First-principles data

Formula	Space group	Case	Functional	Result	expt.
Zr2MoO7	P21	-	r2SCAN+rVV10	formation energy -2.98 eV per atom	-
CaNi4Si4	I4/m	(001) surface, no spin	DFT (r2SCAN)	surface energy 1.41 J/m²	-
Ga2Ni3As	No. 31	-	DFT (r2SCAN)	density 8.14 g/cm³; energy above competing phases 47 meV/atom; cohesive energy 4.08 eV/atom; states at Fermi level 0.29 per eV per atom	-
Cr2AlC MAX phase	P63/mmc	-	DFT (r2SCAN)	density 5.27 g/cm³; energy above competing phases -7 meV/atom; cohesive energy 4.68 eV/atom; states at Fermi level 0.44 per eV per atom	density = 5.17 g/cm³ (polycrystal, dense hot-pressed sample)
Ti6ThN2	No. 113	-	DFT (r2SCAN)	density 6.38 g/cm³; energy above competing phases 17 meV/atom; cohesive energy 5.80 eV/atom; states at Fermi level 0.49 per eV per atom	-
Ru3P4	P-6m2	-	r2SCAN+rVV10	magnetic moment 0.00 μB per atom	-
Fe3ZnAg3F14	No. 166	-	hybrid DFT (HSE06)	theoretical band gap 1.32 eV	-
OsMn4Tc3	No. 6	double counting: fixed, kelvin: 600	PBEsol+DMFT at 600 K with a fixed double counting	magnetic ions' share of the states at the poorer edge of the gap by DMFT, taken as 0 if there is no gap or a wide band sets it 0.00 %	-